DFT results

[TM] Hf2Zr2SSe7 in P3m1, neutral S vacancy, pure-element reservoirs, 48-atom supercell (remark: doubtful: it includes the strain energy of another functional's geometry): formation energy = 4.0 eV
[r²SCAN] Cd3ZnS2Te2 in P3m1: a-axis lattice constant = 4.314 Å, c-axis length = 14.14 Å
[r²SCAN] K2NaInSb2 in Cmce, neutral Sb vacancy (4-fold site), 24-atom cell: average outward relaxation of the first-neighbor shell around the defect = -0.112 Å, maximum host-atom displacement = 0.182 Å
[GGA-PBEsol] CsK2InCl6 in R3, neutral native In interstitial, cell size N_atoms = 40: total magnetic moment per cell = 1 μB, largest single-site spin moment (m_max) = 0.344 μB
[GGA-PBEsol] Na16Ba6N in Im-3m, neutral H interstitial, cell size N_atoms = 46: density of states within about 0.4 eV of the Fermi energy = 0.756 states/eV per atom
[GGA-PBEsol] Zr3NbFe4P4 in Pm: density of states within about 0.4 eV of the Fermi energy = 0.684 states/eV per atom, GH = 136.2 GPa, Hill-averaged Young's modulus = 341.2 GPa, highest zone-center phonon frequency of the computed cell = 434.7 cm^-1, energy relative to the composition-weighted average of ZrFeP and NbFeP in their Pnma forms = 2.962 meV/atom, Hill-averaged Poisson ratio = 0.252
[HSE06+D3(BJ)] Nb2W2S3Se5 in Pm, neutral S-on-Se antisite defect (site 5 of 5), cell size N_atoms = 24: density of states within about 0.4 eV of the Fermi energy = 0.299 states/eV per atom
[GGA-PBEsol] UPd2Si2 in Fmmm, Zn incorporated on the Pd sublattice, 1-in-12 replacement: density of states within about 0.4 eV of the Fermi energy = 1.432 states/eV per atom, total magnetic moment per cell = 0.000 μB, largest single-site spin moment (m_max) = 1.907 μB
[GGA-PBEsol] BaVS3 in Cmc21, (110) surface, 11.5 Å film: magnetization M = 0.1 Bohr magnetons per atom
[DFT-LDA] Ru3Pt4NiAl4 in Cm, neutral Al vacancy (next to 3 Al, 4 Pt and 3 Ru), cell size N_atoms = 36: density of states within about 0.4 eV of the Fermi energy = 0.761 states/eV per atom
[GGA-PBEsol] Ti3CuAl2 in P2/m: density of states within about 0.4 eV of the Fermi energy = 0.966 states/eV per atom, GH = 56.35 GPa, Hill-averaged Young's modulus = 147.1 GPa, Hill-averaged Poisson ratio = 0.306, polycrystalline P-wave velocity = 6.474 km s⁻¹, shear sound speed (polycrystalline) = 3.426 km s⁻¹
[mBJ] MgVO3 in Cmcm: largest single-site spin moment (m_max) = 0.923 μB
[r²SCAN+D3(BJ)] Bi3InS6 in Cm: a-axis lattice constant = 6.854 Å, lattice parameter b = 3.958 Å, c-axis length = 18.68 Å
[r²SCAN+D3(BJ)] 4H(a)-TaSe2, Ru incorporated on the Ta sublattice (site 1 of 3), 1-in-16 replacement (remark: doubtful: the cells may differ in a second way, such as a distortion that only some of them made, so their differences needn't come from the stated change): a-axis lattice constant = 3.441 Å, c-axis length = 25.70 Å, volume change per atom = -0.315 %
[GGA-PBEsol] Al6N4PSb in Cm (remark: doubtful: it relaxed to a cell whose proportions differ from the given one's by over 8%): density of states within about 0.4 eV of the Fermi energy = 0.122 states/eV per atom
[PET-OMat-S (machine-learned potential)] ScCo6Ge4Si2 in P6/mmm, (10-11) surface, slab thickness = 11.2 Å: surface energy σ = 1.6 J/m²
[RS-DDH] Cs2U2O7 in C2/m, neutral O vacancy (4-fold site), cell size N_atoms = 33: largest single-site spin moment (m_max) = 0.812 μB
[HSE03] Cs3IrF6 in C2/m, neutral Cs vacancy (9-fold site), cell size N_atoms = 30: calculated largest gap near EF = 3.319 eV, calculated energy gap between occupied and unoccupied states = 0.000 eV
[r²SCAN] Ba2CdAsP in Ima2: enthalpy of formation = -1.1 eV per atom
[r²SCAN] VHf4TaC6 in P1: a-axis lattice constant = 3.207 Å, lattice parameter b = 6.417 Å, c-axis length = 7.167 Å
[GGA-PBEsol] Nb3Mo5 in Im-3m, neutral Nb vacancy, 32-atom cell, Nb-rich: formation energy = 4.6 eV
[r²SCAN] Zr2IrZn in P21/m, (100) surface, slab thickness = 10.1 Å: density of states within about 0.2 eV of the Fermi energy = 0.767 states/eV per atom
[HSE06+D3] ordered SnTe0.25S1.75 in P3m1, two-dimensional crystal, N = 2 layers: calculated Eg = 1.3 eV
[PBEsol+SOC] NaCl-type GdP, (110) surface, slab thickness = 10.0 Å: magnetization M = 3.5 Bohr magnetons per atom